* the aqueous cleavage of the Si-Br bond of Si(SiH3)3-Br (a cluster model of silicon after a halogen's etch) by HF2⁻, 2 further explicit waters, etchant at 1 mol/L, associative path: ωB97M-V/SMD//B3LYP-D4 (remark: this method missed its lab check) electronic energy of the reactant complex relative to the separated reactants -37.3 kJ/mol, electronic energy of the intermediate relative to the separated reactants (adduct) -78.9 kJ/mol, electronic energy of the product complex relative to the separated reactants -94.4 kJ/mol
* the aqueous cleavage of the Si-O bond of Si(CH2CH2CF3)(OH)2-OSiH3 (a cluster model of a low-k film or a silane's monolayer) by water (helped by H3PO4), 3 further explicit waters, etchant at 1 mol/L, associative path: ωB97M-V/SMD//B3LYP-D4 (remark: this method missed its lab check) electronic energy of the reactant complex relative to the separated reactants -36.8 kJ/mol, electronic energy of the first transition state relative to the separated reactants (Si-O forms) 7.6 kJ/mol, electronic energy of the first intermediate relative to the separated reactants (adduct) 3.2 kJ/mol, electronic energy of the second transition state relative to the separated reactants (H transfer) 12.5 kJ/mol, electronic energy of the second intermediate relative to the separated reactants (adduct) 13.0 kJ/mol, electronic energy of the third transition state relative to the separated reactants (Si-O breaks and H transfer) 20.4 kJ/mol
* the aqueous cleavage of the Si-Ge bond of Si(OH)3-Ge(GeH3)3 (a cluster model of SiGe) by water, 3 further explicit waters, in pure water, associative path: ωB97M-V/SMD//B3LYP-D4 (remark: this method missed its lab check) electronic energy of the reactant complex relative to the separated reactants -54.7 kJ/mol, electronic energy of the first transition state relative to the separated reactants (Si-O forms) -10.1 kJ/mol, electronic energy of the first intermediate relative to the separated reactants (adduct) -15.1 kJ/mol, electronic energy of the second transition state relative to the separated reactants (Si-Ge breaks) 22.4 kJ/mol, electronic energy of the second intermediate relative to the separated reactants (with the bond broken and a new group on the center) 0.3 kJ/mol, electronic energy of the third transition state relative to the separated reactants (H transfer) 9.3 kJ/mol
* aqueous-phase attack of the HF₂⁻ ion that cleaves the Si–N bond of Si(NH₂)₃-NH₂ (a cluster representing silicon nitride), no further explicit waters, etchant at 1 mol/L, associative path: ωB97M-V/SMD//B3LYP-D4 (remark: this method missed its lab check; with so few waters the separated reactants lie too high, so the etchant seems too reactive) electronic energy of the reactant complex relative to the separated reactants -15.0 kJ/mol, electronic energy of the first transition state relative to the separated reactants (Si-F forms) 20.5 kJ/mol, electronic energy of the first intermediate relative to the separated reactants (adduct) -54.9 kJ/mol, electronic energy of the second intermediate relative to the separated reactants (adduct) -53.8 kJ/mol, electronic energy of the second transition state relative to the separated reactants (Si-N breaks) -24.5 kJ/mol, electronic energy of the product complex relative to the separated reactants -89.9 kJ/mol
* reaction of the SnO₂ model cluster Sn(OH)₃-OSn(OH)₃ with HF₂⁻ and NH₄⁺ in water that breaks the Sn–O bond, 3 further explicit waters, etchant at 1 mol/L, its parts already together, a path on which the metal first binds the new group: ωB97M-V/SMD//B3LYP-D4 (remark: this method missed its lab check; includes the metal's uptake of water; the metal may hold too few waters; forms with a further bridge, which can be much lower, were left out) electronic energy of the reactant complex relative to the separated reactants -167.6 kJ/mol, electronic energy of the first transition state relative to the separated reactants (Sn-F forms and H transfer) -169.0 kJ/mol, electronic energy of the second transition state relative to the separated reactants (Sn-F forms) -177.3 kJ/mol, electronic energy of the third transition state relative to the separated reactants (Sn-O breaks) -186.7 kJ/mol
* aqueous Si(OH)₂F-GeH₃ + OH⁻ reaction (Si–Ge cleavage, SiGe cluster model), 3 further explicit waters, etchant at 1 mol/L, associative path: ωB97M-V/SMD//B3LYP-D4 (remark: this method missed its lab check) electronic energy of the reactant complex relative to the separated reactants -101.4 kJ/mol, electronic energy of the first transition state relative to the separated reactants (Si-O forms) -46.6 kJ/mol, electronic energy of the first intermediate relative to the separated reactants (adduct) -102.3 kJ/mol, electronic energy of the second transition state relative to the separated reactants (Si-Ge breaks) -90.2 kJ/mol, electronic energy of the second intermediate relative to the separated reactants (with the bond broken and a new group on the center) -119.9 kJ/mol, electronic energy of the third transition state relative to the separated reactants (H transfer) -94.1 kJ/mol
* GeH₃-H + H₃O⁺(aq) (acid hydrolysis, Ge–H cleavage), 3 further explicit waters, etchant at 1 mol/L, direct path with no adduct: ωB97M-V/SMD//B3LYP-D4 (remark: this method missed its lab check) electronic energy of the reactant complex relative to the separated reactants -15.9 kJ/mol, electronic energy of the transition state relative to the separated reactants (Ge-O forms, Ge-H breaks and 2 H transfers) 96.6 kJ/mol, electronic energy of the product complex relative to the separated reactants -3.9 kJ/mol
* cleavage of the SiF-Si back bond (the Si-Si bond) by aqueous OH⁻ and N(CH₃)₄⁺ at a corner of a ten-atom Si cluster capped with H, representing a Si(111) face, 3 further explicit waters, etchant at 1 mol/L, its parts already together, associative path: ωB97M-V/SMD//B3LYP-D4 (remark: this method missed its lab check) electronic energy of the reactant complex relative to the separated reactants -34.2 kJ/mol, electronic energy of the first transition state relative to the separated reactants (Si-O forms) -19.2 kJ/mol, electronic energy of the intermediate relative to the separated reactants (adduct) -102.3 kJ/mol, electronic energy of the second transition state relative to the separated reactants (Si-Si breaks and H transfer) -39.3 kJ/mol, electronic energy of the product complex relative to the separated reactants -160.4 kJ/mol
* aqueous Si-O scission with F⁻ as the etching species (Si(OH)₂F-OSiH₃ cluster for SiO₂), 6 further explicit waters, etchant at 1 mol/L, associative path: ωB97M-V/SMD//B3LYP-D4 (remark: this method missed its lab check) electronic energy of the reactant complex relative to the separated reactants -67.7 kJ/mol, electronic energy of the first transition state relative to the separated reactants (Si-F forms) -48.4 kJ/mol, electronic energy of the intermediate relative to the separated reactants (adduct) -75.0 kJ/mol, electronic energy of the second transition state relative to the separated reactants (Si-O breaks) -14.4 kJ/mol, electronic energy of the product complex relative to the separated reactants -47.7 kJ/mol
* aqueous cleavage of the Ge-Si bond of Ge(OH)-Si at a corner of a ten-atom cage cut from silicon and capped with H, as on a (111) face, with Si elsewhere (a cluster model of SiGe) by F⁻, 3 further explicit waters, etchant at 1 mol/L, direct path with no adduct: ωB97M-V/SMD//B3LYP-D4 (remark: this method missed its lab check) electronic energy of the reactant complex relative to the separated reactants -44.0 kJ/mol, electronic energy of the transition state relative to the separated reactants (Ge-F forms, Ge-Si breaks and H transfer) 99.5 kJ/mol, electronic energy of the product complex relative to the separated reactants -25.3 kJ/mol
* Ge–O bond cleavage in GeH(SiH₃)₂-OH (a cluster model of SiGe) by HCl in aqueous solution, 3 further explicit waters, etchant at 1 mol/L, its parts already together, associative path: ωB97M-V/SMD//B3LYP-D4 (remark: this method missed its lab check) electronic energy of the reactant complex relative to the separated reactants -43.1 kJ/mol, electronic energy of the first transition state relative to the separated reactants (Ge-Cl forms and 2 H transfers) -34.2 kJ/mol, electronic energy of the intermediate relative to the separated reactants (adduct) -64.5 kJ/mol, electronic energy of the product complex relative to the separated reactants -67.4 kJ/mol
* Si-H bond scission in Si(SiH₃)₂(OH)-H by OH⁻ and N(CH₃)₄⁺ in aqueous solution (model of silicon), 3 further explicit waters, etchant at 1 mol/L, its parts already together, associative path: ωB97M-V/SMD//B3LYP-D4 (remark: this method missed its lab check) electronic energy of the reactant complex relative to the separated reactants -89.3 kJ/mol, electronic energy of the first transition state relative to the separated reactants (Si-O forms and H transfer) -30.6 kJ/mol, electronic energy of the first intermediate relative to the separated reactants (adduct) -61.9 kJ/mol, electronic energy of the second intermediate relative to the separated reactants (with the bond broken and a new group on the center) -35.7 kJ/mol, electronic energy of the third transition state relative to the separated reactants (H transfer) -32.0 kJ/mol, electronic energy of the product complex relative to the separated reactants -132.9 kJ/mol
* cleavage of the SiF₂-Si back bond (the Si-Si bond) by water with H₃PO₄ as helper on an edge of a ten-atom Si cluster capped with H, representing a Si(100) face, in aqueous solution, 3 further explicit waters, etchant at 1 mol/L, associative path: ωB97M-V/SMD//B3LYP-D4 (remark: this method missed its lab check) electronic energy of the reactant complex relative to the separated reactants -38.7 kJ/mol, electronic energy of the first transition state relative to the separated reactants (Si-O forms and 2 H transfers) 8.3 kJ/mol, electronic energy of the intermediate relative to the separated reactants (adduct) -29.1 kJ/mol, electronic energy of the second transition state relative to the separated reactants (Si-Si breaks and 2 H transfers) 15.8 kJ/mol, electronic energy of the product complex relative to the separated reactants -125.8 kJ/mol
* SiH₂(GeH₃)-GeH₃ + HOCl reaction in water (Si–Ge bond oxidation, cluster model of SiGe), 3 further explicit waters, etchant at 1 mol/L, one-step oxidation: ωB97M-V/SMD//B3LYP-D4 (remark: this method missed its lab check) electronic energy of the reactant complex relative to the separated reactants -23.9 kJ/mol, electronic energy of the transition state relative to the separated reactants (Si-O forms, Ge-O forms, Si-Ge breaks, O-Cl breaks and H transfer) 55.1 kJ/mol, electronic energy of the product complex relative to the separated reactants -401.5 kJ/mol
* aqueous Hf–N bond scission via acid hydrolysis with H₃O⁺ in a Hf(OH)₃-NH₂ cluster representing the oxidized surface of hafnium nitride, 3 further explicit waters, etchant at 1 mol/L, hydrolysis: ωB97M-V/SMD//B3LYP-D4 (remark: this method missed its lab check; includes the metal's uptake of water; the metal may hold too few waters) electronic energy of the reactant complex relative to the separated reactants -220.6 kJ/mol, electronic energy of the transition state relative to the separated reactants (Hf-N breaks) -179.3 kJ/mol, electronic energy of the product complex relative to the separated reactants -227.8 kJ/mol
* aqueous-phase Si–Si bond scission by water (aided by NH₃) in the Si(SiH₃)₂(OH)-SiH₃ cluster model of Si, 3 further explicit waters, etchant at 1 mol/L, direct path with no adduct: ωB97M-V/SMD//B3LYP-D4 (remark: this method missed its lab check) electronic energy of the reactant complex relative to the separated reactants -46.4 kJ/mol, electronic energy of the first transition state relative to the separated reactants (Si-O forms, Si-Si breaks and H transfer) 6.1 kJ/mol, electronic energy of the intermediate relative to the separated reactants (with the bond broken and a new group on the center) -24.4 kJ/mol, electronic energy of the second transition state relative to the separated reactants (H transfer) -13.4 kJ/mol, electronic energy of the product complex relative to the separated reactants -121.3 kJ/mol
* aqueous-phase Si-O bond breaking of the silylated oxide or low-k film cluster model Si(CH₂CH₂CF₃)(CH₃)₂-OSiH₃ by H₃PO₄, 3 further explicit waters, etchant at 1 mol/L, direct path with no adduct: ωB97M-V/SMD//B3LYP-D4 (remark: this method missed its lab check) electronic energy of the reactant complex relative to the separated reactants -43.0 kJ/mol, electronic energy of the transition state relative to the separated reactants (Si-O forms, Si-O breaks and 3 H transfers) 40.1 kJ/mol, electronic energy of the product complex relative to the separated reactants -48.1 kJ/mol
* rupture of the Si–N linkage of Si(CH₃)(OH)₂-NHSiH₃ (a molecular model of SiCN) on attack by HF together with H₃PO₄ in water, 3 further explicit waters, etchant at 1 mol/L, its parts already together, associative path: ωB97M-V/SMD//B3LYP-D4 (remark: this method missed its lab check) electronic energy of the reactant complex relative to the separated reactants -58.5 kJ/mol, electronic energy of the first transition state relative to the separated reactants (Si-F forms and H transfer) -36.7 kJ/mol, electronic energy of the intermediate relative to the separated reactants (adduct) -85.0 kJ/mol, electronic energy of the second transition state relative to the separated reactants (Si-N breaks) -77.5 kJ/mol, electronic energy of the product complex relative to the separated reactants -132.5 kJ/mol
* the aqueous cleavage of the Si-O bond of Si(CH2NH2)(OH)2-OSiH3 (a cluster model of a low-k film or a silane's monolayer) by H3PO4, 3 further explicit waters, etchant at 1 mol/L, associative path: ωB97M-V/SMD//B3LYP-D4 (remark: this method missed its lab check) electronic energy of the reactant complex relative to the separated reactants -117.7 kJ/mol, electronic energy of the first transition state relative to the separated reactants (Si-O forms) -98.4 kJ/mol, electronic energy of the intermediate relative to the separated reactants (adduct) -108.6 kJ/mol, electronic energy of the second transition state relative to the separated reactants (Si-O breaks and H transfer) -65.6 kJ/mol, electronic energy of the product complex relative to the separated reactants -106.5 kJ/mol
* aqueous Si(OH)F₂-OSiH₃ + OH⁻ reaction (Si–O cleavage, SiO₂ cluster model), 4 further explicit waters, etchant at 1 mol/L, associative path: ωB97M-V/SMD//B3LYP-D4 (remark: this method missed its lab check) electronic energy of the reactant complex relative to the separated reactants -105.1 kJ/mol, electronic energy of the first transition state relative to the separated reactants (Si-O forms and H transfer) -51.8 kJ/mol, electronic energy of the first intermediate relative to the separated reactants (adduct) -58.8 kJ/mol, electronic energy of the second transition state relative to the separated reactants (2 H transfers) -53.7 kJ/mol, electronic energy of the second intermediate relative to the separated reactants (adduct) -139.7 kJ/mol, electronic energy of the third transition state relative to the separated reactants (Si-O breaks) -70.8 kJ/mol
* acid hydrolysis of the Zn–Te bond in the ZnTe cluster model Zn(OH)(H₂O)₂-TeH by aqueous H₃O⁺, 3 further explicit waters, etchant at 1 mol/L, hydrolysis: ωB97M-V/SMD//B3LYP-D4 (remark: this method missed its lab check; includes the metal's uptake of water; the metal may hold too few waters) electronic energy of the reactant complex relative to the separated reactants -127.6 kJ/mol, electronic energy of the transition state relative to the separated reactants (Zn-Te breaks) -81.4 kJ/mol, electronic energy of the product complex relative to the separated reactants -94.7 kJ/mol
* GeH₂(SiH₃)-SiH₃ + H₂O₂ reaction in water (Ge–Si bond oxidation, cluster model of SiGe), 1 further explicit water, etchant at 1 mol/L, multistep oxidation: ωB97M-V/SMD//B3LYP-D4 (remark: this method missed its lab check) electronic energy of the reactant complex relative to the separated reactants -17.0 kJ/mol, electronic energy of the first transition state relative to the separated reactants (Si-O forms) 88.9 kJ/mol, electronic energy of the intermediate relative to the separated reactants (with the bond whole) 81.9 kJ/mol, electronic energy of the second transition state relative to the separated reactants (Ge-O forms, Ge-Si breaks and O-O breaks) 87.7 kJ/mol, electronic energy of the product complex relative to the separated reactants -449.6 kJ/mol
* attack of OH⁻(aq) that breaks the Ge–O bond of GeF₃-OSi(OH)₃ (a cluster representing germanium silicate), 3 further explicit waters, etchant at 1 mol/L, associative path: ωB97M-V/SMD//B3LYP-D4 (remark: this method missed its lab check) electronic energy of the reactant complex relative to the separated reactants -109.1 kJ/mol, electronic energy of the first intermediate relative to the separated reactants (adduct) -153.7 kJ/mol, electronic energy of the second transition state relative to the separated reactants (2 H transfers) -146.7 kJ/mol, electronic energy of the second intermediate relative to the separated reactants (adduct) -226.7 kJ/mol, electronic energy of the third transition state relative to the separated reactants (Ge-O forms) -207.3 kJ/mol, electronic energy of the third intermediate relative to the separated reactants (adduct) -225.9 kJ/mol
* Si–Si bond rupture in aqueous medium with OH⁻ as the etching species (silicon represented by the cluster Si(SiH₃)(OH)₂–SiH₃), 2 further explicit waters, etchant at 1 mol/L, associative path: ωB97M-V/SMD//B3LYP-D4 (remark: this method missed its lab check) electronic energy of the reactant complex relative to the separated reactants -83.4 kJ/mol, electronic energy of the first transition state relative to the separated reactants (Si-O forms) -43.4 kJ/mol, electronic energy of the first intermediate relative to the separated reactants (adduct) -71.9 kJ/mol, electronic energy of the second transition state relative to the separated reactants (Si-Si breaks) -61.5 kJ/mol, electronic energy of the second intermediate relative to the separated reactants (with the bond broken and a new group on the center) -92.8 kJ/mol, electronic energy of the third transition state relative to the separated reactants (H transfer) -78.4 kJ/mol